{"formula": "copper aluminium ditelluride", "sg": "#122", "xc": "HSE", "computed band-gap energy [eV]": 2.19, "expt.": "band gap 2.06 eV (approximate)"}
{"formula": "Na2AsPS4", "sg": "#1", "xc": "r²SCAN", "computed band-gap energy [eV]": 1.78}
{"formula": "Sn2PtS4Se2", "sg": "#156", "xc": "HSEsol", "computed band-gap energy [eV]": 0.89}
{"formula": "NaGaGeSe2S2", "sg": "#5", "xc": "vdW-DF3-opt2", "computed band-gap energy [eV]": 2.09}
{"formula": "ScAl3N4", "sg": "R3m", "case": "-0.75% biaxial strain in the (0001) plane", "xc": "HSEsol", "computed band-gap energy [eV]": 4.08}
{"formula": "D0c Pt3Al", "xc": "LDA", "computed band-gap energy [eV]": 0.00}
{"formula": "K2HgSe2", "sg": "#139", "xc": "GW (G₀W₀@PBE)", "computed band-gap energy [eV]": 3.26}
{"formula": "ordered MgSn0.5Ge0.5Se3", "sg": "#146", "xc": "HSE", "computed band-gap energy [eV]": 0.67}
{"formula": "barium orthothiosilicate", "sg": "#40", "xc": "TASK", "computed band-gap energy [eV]": 4.70}
{"formula": "In4BiSb3", "sg": "#215", "case": "uniaxial strain ∥ [001]: +0.8%", "xc": "HSE", "computed band-gap energy [eV]": 0.00}
{"formula": "sodium cyanide phase III", "xc": "MS2", "computed band-gap energy [eV]": 5.85}
{"formula": "In2AlNP2", "sg": "#119", "case": "lattice fixed to that of In2AlNAs2", "xc": "HSE", "computed band-gap energy [eV]": 0.58}